{"formula": "gas-phase reaction GaMe2Cl + HF → GaMeFCl + CH4", "xc": "transition-state theory on PBE0-D3(BJ)", "remark": "not checked against measurements; the barrier from the reactants' complex may be much higher", "log10 of the pseudo-first-order rate constant in s⁻¹ at 100 Pa of co-reactant and 200 °C": -0.5, "log10 of the pseudo-first-order rate constant in s⁻¹ at 100 Pa of co-reactant and 300 °C": 0.1, "log10 of the pseudo-first-order rate constant in s⁻¹ at 100 Pa of co-reactant and 400 °C": 0.6}
{"formula": "gas-phase reaction Al(iPr)3 + H2O → Al(iPr)2(OH) + C3H8", "xc": "transition-state theory on r²SCAN-D4//PBE0-D3(BJ)", "remark": "not checked against measurements; the reactants first form a complex; the barrier from the reactants' complex may be much higher", "log10 of the pseudo-first-order rate constant in s⁻¹ at 100 Pa of co-reactant and 200 °C": 5.6, "log10 of the pseudo-first-order rate constant in s⁻¹ at 100 Pa of co-reactant and 300 °C": 4.9, "log10 of the pseudo-first-order rate constant in s⁻¹ at 100 Pa of co-reactant and 400 °C": 4.4}
{"formula": "gas-phase reaction Sn(hmds)2 + HF → SnF(hmds) + SiMe3(NHSiMe3)", "case": "hmds: bis(trimethylsilyl)amido", "xc": "transition-state theory on PBE0-D3(BJ)", "remark": "not checked against measurements; the reactants first form a complex; the barrier from the reactants' complex may be much higher", "log10 of the pseudo-first-order rate constant in s⁻¹ at 100 Pa of co-reactant and 200 °C": 6.1, "log10 of the pseudo-first-order rate constant in s⁻¹ at 100 Pa of co-reactant and 300 °C": 5.4, "log10 of the pseudo-first-order rate constant in s⁻¹ at 100 Pa of co-reactant and 400 °C": 5.0}
{"formula": "gas-phase reaction Ba(dmap)2 + H2O → Ba(OH)(dmap) + Hdmap", "case": "dmap: 1-dimethylamino-2-propoxo", "xc": "transition-state theory on PBE0-D3(BJ)", "remark": "not checked against measurements; the saddle lies below the separated products; the reactants first form a complex; the barrier from the reactants' complex may be much higher; at the collision or kT/h limit", "log10 of the pseudo-first-order rate constant in s⁻¹ at 100 Pa of co-reactant and 400 °C": 6.9}
{"formula": "the gas-phase reaction MoCl6 + NH3 → MoCl5(NH2) + HCl", "xc": "transition-state theory on CCSD(T)//PBE0-D3(BJ)", "remark": "not checked against measurements; the barrier from the reactants' complex may be much higher", "log10 of the pseudo-first-order rate constant in s⁻¹ at 100 Pa of co-reactant and 200 °C": -2.5, "log10 of the pseudo-first-order rate constant in s⁻¹ at 100 Pa of co-reactant and 300 °C": -1.5, "log10 of the pseudo-first-order rate constant in s⁻¹ at 100 Pa of co-reactant and 400 °C": -0.7}
{"formula": "gas-phase reaction Sn(OtBu)4 + H2S → Sn(OtBu)3(SH) + tBuOH", "xc": "transition-state theory on ωB97M(2)//PBE0-D3(BJ)", "remark": "not checked against measurements; the barrier from the reactants' complex may be much higher", "log10 of the pseudo-first-order rate constant in s⁻¹ at 100 Pa of co-reactant and 200 °C": -1.9, "log10 of the pseudo-first-order rate constant in s⁻¹ at 100 Pa of co-reactant and 300 °C": -1.2, "log10 of the pseudo-first-order rate constant in s⁻¹ at 100 Pa of co-reactant and 400 °C": -0.6}
{"formula": "gas-phase reaction MoO2I2 + H2 → MoO2HI + HI", "xc": "transition-state theory on r²SCAN-D4//ωB97M-V", "remark": "not checked against measurements", "log10 of the pseudo-first-order rate constant in s⁻¹ at 100 Pa of co-reactant and 200 °C": -11.6, "log10 of the pseudo-first-order rate constant in s⁻¹ at 100 Pa of co-reactant and 300 °C": -8.8, "log10 of the pseudo-first-order rate constant in s⁻¹ at 100 Pa of co-reactant and 400 °C": -6.8}
{"formula": "the gas-phase reaction B(OMe)3 + H2S → B(OMe)2(SH) + MeOH", "xc": "transition-state theory on CCSD(T)//PBE0-D3(BJ)", "remark": "not checked against measurements; the barrier from the reactants' complex may be much higher", "log10 of the pseudo-first-order rate constant in s⁻¹ at 100 Pa of co-reactant and 200 °C": -11.3, "log10 of the pseudo-first-order rate constant in s⁻¹ at 100 Pa of co-reactant and 300 °C": -8.8, "log10 of the pseudo-first-order rate constant in s⁻¹ at 100 Pa of co-reactant and 400 °C": -7.1}
{"formula": "gas-phase reaction InMe2(dmp) + HF → InMeF(dmp) + CH4", "case": "dmp: 3-dimethylaminopropyl", "xc": "transition-state theory on r²SCAN-D4//PBE0-D3(BJ)", "remark": "not checked against measurements; the barrier from the reactants' complex may be much higher", "log10 of the pseudo-first-order rate constant in s⁻¹ at 100 Pa of co-reactant and 200 °C": 2.8, "log10 of the pseudo-first-order rate constant in s⁻¹ at 100 Pa of co-reactant and 300 °C": 2.8, "log10 of the pseudo-first-order rate constant in s⁻¹ at 100 Pa of co-reactant and 400 °C": 2.7}
{"formula": "gas-phase reaction Co(MeCp)2 + HF → Co(MeCp)F + MeCpH", "xc": "transition-state theory on ωB97M-V//PBE0-D3(BJ)", "remark": "not checked against measurements; unsure, as CCSD(T) disagrees; a ground state's spin is unsure; the products need a change of spin; the barrier from the reactants' complex may be much higher", "log10 of the pseudo-first-order rate constant in s⁻¹ at 100 Pa of co-reactant and 200 °C": -5.7, "log10 of the pseudo-first-order rate constant in s⁻¹ at 100 Pa of co-reactant and 300 °C": -4.2, "log10 of the pseudo-first-order rate constant in s⁻¹ at 100 Pa of co-reactant and 400 °C": -3.1}
{"formula": "gas-phase reaction V(OMe)4 + NH3 → V(NH2)(OMe)3 + MeOH", "xc": "transition-state theory on PBE0-D3(BJ)", "remark": "not checked against measurements; the barrier from the reactants' complex may be much higher", "log10 of the pseudo-first-order rate constant in s⁻¹ at 100 Pa of co-reactant and 200 °C": -3.7, "log10 of the pseudo-first-order rate constant in s⁻¹ at 100 Pa of co-reactant and 300 °C": -2.6, "log10 of the pseudo-first-order rate constant in s⁻¹ at 100 Pa of co-reactant and 400 °C": -1.8}
{"formula": "gas-phase reaction YCp3 + NH3 → YCp2(NH2) + CpH", "xc": "transition-state theory on ωB97M(2)//PBE0-D3(BJ)", "remark": "not checked against measurements; the saddle lies below the separated products; the barrier from the reactants' complex may be much higher", "log10 of the pseudo-first-order rate constant in s⁻¹ at 100 Pa of co-reactant and 200 °C": -5.0, "log10 of the pseudo-first-order rate constant in s⁻¹ at 100 Pa of co-reactant and 300 °C": -3.6, "log10 of the pseudo-first-order rate constant in s⁻¹ at 100 Pa of co-reactant and 400 °C": -2.6}
{"formula": "gas-phase reaction SiMe2Cl2 + NH3 → SiMeCl2(NH2) + CH4", "xc": "transition-state theory on PBE0-D3(BJ)", "remark": "not checked against measurements; the barrier from the reactants' complex may be much higher", "log10 of the pseudo-first-order rate constant in s⁻¹ at 100 Pa of co-reactant and 200 °C": -18.2, "log10 of the pseudo-first-order rate constant in s⁻¹ at 100 Pa of co-reactant and 300 °C": -14.5, "log10 of the pseudo-first-order rate constant in s⁻¹ at 100 Pa of co-reactant and 400 °C": -12.0}
{"formula": "gas-phase reaction RuCp(allyl)(CO) + NH3 → Ru(allyl)(NH2)(CO) + CpH", "xc": "transition-state theory on CCSD(T)//PBE0-D3(BJ)", "remark": "not checked against measurements; the saddle lies below the separated products; the barrier from the reactants' complex may be much higher", "log10 of the pseudo-first-order rate constant in s⁻¹ at 100 Pa of co-reactant and 200 °C": -18.8, "log10 of the pseudo-first-order rate constant in s⁻¹ at 100 Pa of co-reactant and 300 °C": -15.1, "log10 of the pseudo-first-order rate constant in s⁻¹ at 100 Pa of co-reactant and 400 °C": -12.4}
{"formula": "gas-phase reaction P(NMe2)3 + H2O → P(NMe2)2(OH) + HNMe2", "xc": "transition-state theory on ωB97M(2)//PBE0-D3(BJ)", "remark": "not checked against measurements; the barrier from the reactants' complex may be much higher", "log10 of the pseudo-first-order rate constant in s⁻¹ at 100 Pa of co-reactant and 200 °C": -12.1, "log10 of the pseudo-first-order rate constant in s⁻¹ at 100 Pa of co-reactant and 300 °C": -9.6, "log10 of the pseudo-first-order rate constant in s⁻¹ at 100 Pa of co-reactant and 400 °C": -7.9}
{"formula": "gas-phase reaction Te(tBu)2 + H2O → Te(tBu)(OH) + isobutane", "xc": "transition-state theory on ωB97M(2)//PBE0-D3(BJ)", "remark": "not checked against measurements; the barrier from the reactants' complex may be much higher", "log10 of the pseudo-first-order rate constant in s⁻¹ at 100 Pa of co-reactant and 200 °C": -23.9, "log10 of the pseudo-first-order rate constant in s⁻¹ at 100 Pa of co-reactant and 300 °C": -19.2, "log10 of the pseudo-first-order rate constant in s⁻¹ at 100 Pa of co-reactant and 400 °C": -15.9}